Formula & System & Method & Remark & Result \\
\hline
amorphous TiO2 with 4.1 OH per nm² & tricarbonyl(trimethylenemethane)ruthenium adsorbed on a full inhibitor layer of bis(dimethylamino)dimethylsilane (bound by SiMe2(NMe2)2 + H* → SiC4H12N* + C2H7N; 2.0 per nm²), 1.46 nm² cell & r2SCAN+rVV10 & not checked against measurements; one patch of a glass that a learned potential made & molecular adsorption energy (negative if bound) -0.62 eV \\
vapor-phase elimination of atomic F from FeF$_{2}$(CO)$_{2}$ to give FeF(CO)$_{2}$ & - & r2SCAN-D4//ωB97X-D3(BJ) & not checked against measurements; a ground state's spin is unsure & bond dissociation energy at 0 K 4.19 eV \\
reaction of RhCl3 with SiH4 to form Rh(SiH3)Cl2 and HCl in the gas phase & - & ωB97X-D3(BJ) & a ground state's spin is unsure & transition-state entropy at 298 K and 1 bar (relative to the separated reactants, triplet path) -120.6 J/(mol K); zero-point contribution to the transition-state enthalpy (relative to the separated reactants, triplet path) 0.2 kJ/mol \\
inward diffusion of O at the Ru/Si-terminated CsCl-type RuSi(110) surface & the most weakly bound atom of an adsorbed layer of 5.5 O atoms/nm² (4 per cell), with the others left on the surface, from its most stable site on the surface to that 2.15 to 4.3 Å deep & RPBE on rescaled rev-vdW-DF2 geometries & not checked against measurements; the layer reconstructs the surface, and other reconstructions may be lower & overall barrier (without zero-point energy) 3.85 eV \\
isolated Co atom on free-standing monolayer h-BN with a tetravacancy (one N and its 3 neighbours removed) whose 6 rim sites are occupied by O & at the saddle point for penetration through the sheet & r2SCAN+rVV10 & - & distance from the sheet's mid-plane 0.00 Å; Bader charge of Co 0.26 e; Hirshfeld moment of Co 1.41 μB; net spin moment 1 μB; shortest Co-O distance 2.16 Å; deformation energy of the sheet 0.06 eV \\
the gas-phase ligand exchange Mo(N(CH3)2)4 + BH3 → MoH(N(CH3)2)3 + BH2N(CH3)2 & - & PW6B95-D3(BJ)//ωB97X-D3(BJ) & not checked against measurements & reaction enthalpy at 298 K -86.9 kJ/mol \\
amorphous InGaZnO4 & Ga atom (bonded to 4 O; 3.94 Å from the defect) at interstitial H (charge -1; as H on metal; nearest metals Zn at 1.7 Å, Ga at 1.9 Å, In at 3.0 Å, In at 3.3 Å and Zn at 3.4 Å) & HSE06 on r2SCAN geometries & such values missed their lab check; a learned potential made the glass; usually not the lowest form at this charge; the sign means little, as η is near 1 & quadrupole coupling C_Q of ⁷¹Ga -15.0 MHz \\
amorphous indium gallium oxide with an atomic In:Ga ratio of 1:2 & H atom (neighbours Ga at 1.79 Å (which has 3 O), In at 1.79 Å (5 O); nearest O at 2.50 and 2.50 Å) at an O vacancy holding one H (charge -1; as H on metal; the missing O was bonded to 2 In and 1 Ga; nearest metals Ga at 1.5 Å, In at 2.0 Å, In at 2.4 Å, Ga at 3.0 Å and Ga at 3.4 Å) & r²SCAN & such values missed their lab check, which had only other elements; a learned potential made the glass; metals trap two of the electrons, and in HSE06 such forms are almost never as stable as charge +1 & quadrupole coupling C_Q of ²H 0.083 MHz; field-gradient asymmetry η 0.03 \\
a free-standing (110) film of 8 cation layers cut from monoclinic (P21/c) HfO2 & at -3% biaxial strain, bare & r2SCAN+rVV10 & not checked against measurements & mean cation Bader charge in cation layer 1 (counted from the surface, mean of both faces) 2.56 e; mean cation Bader charge in cation layer 2 (counted from the surface, mean of both faces) 2.62 e; mean cation Bader charge in cation layer 3 (counted from the surface, mean of both faces) 2.64 e; mean cation Bader charge in cation layer 4 (counted from the surface, mean of both faces) 2.64 e \\
splitting of chemisorbed RuH(PF$_{3}$) into adsorbed Ru(PF$_{3}$) and a hydrogen adatom on Al-terminated RuAl(100) & - & rev-vdW-DF2 & this method missed its lab check & activation barrier from the adsorbed reactant 0.75 eV \\
CH2CH(CH)O adsorbed on Mo(321) & - & rev-vdW-DF2 & this method missed its lab check & formation energy (against CH4(g), H2O(g) and H2(g)) 1.40 eV \\
zincblende GaAs & vacancy on the As sublattice, BTE-RTA, T = 300 K, q = +3, n$_{def}$ = 1e20 cm⁻³, carrier-phonon scattering not included & r2SCAN + T-matrix and Boltzmann transport & this method missed its lab check on dopants that give free carriers; the defect's scattering is probably a little low; a lower structure may have been missed; this charge state may not be the stable one & phonon frequency (below which 50% of the heat is carried) 1.3 THz; phonon mean free path (below which 50% of the heat is carried) 130 nm \\
Al(CH$_{3}$CH(CH$_{2}$)CH$_{3}$)2F* → Al(CH$_{3}$CH(CH$_{2}$)CH$_{3}$)2* + F* on the Al/Ni-terminated NiAl(110) surface & - & harmonic transition-state theory on r2SCAN+rVV10//rev-vdW-DF2 & the same calculation in rev-vdW-DF2 missed its lab check on barriers; no saddle was found on the path & log10 of the forward rate constant in s⁻¹ (200 °C) 6.6; log10 of the forward rate constant in s⁻¹ (300 °C) 8.1; log10 of the forward rate constant in s⁻¹ (400 °C) 9.1; log10 of the reaction probability per collision from the gas (300 °C) 0.0 \\
clean TiN(100) slab & Cl atom (bonded to Ti of the surface) of the adsorbed product of the step MoO2Cl2 → MoO2Cl* + Cl*, adsorption density 0.86 nm⁻² & PBEsol ΔSCF on r2SCAN+rVV10 geometries & not checked against measurements; the product may have lower forms & core-level Cl 2p3/2 binding-energy shift (relative to Cl bonded to Mo in gaseous MoO2Cl2, after adding the adsorbate-free surface's work function) -5.67 eV \\
gas-phase dissociative ionization e⁻ + SiF2(OtBu) → SiF2 + OtBu⁺ (rearranged) + 2 e⁻ & - & PBE0-D3(BJ)//ωB97X-D3(BJ) & not checked against measurements & thermochemical threshold energy at 0 K 8.87 eV \\
B-doped wurtzite GaN with B on 4.17% of cation sites & (0001) film, +3% epitaxial strain, one Ga$_{46}$B$_{2}$N$_{48}$ SQS supercell & r²SCAN & not checked against measurements & electromechanical coupling kt² 3.2 % \\